r2SCAN meta-GGA run on Ga2Ca3Si2 (C2/m, no. 12) finished: interband ε2 (3 eV) = 14, interband ε2 (5 eV) = 7.1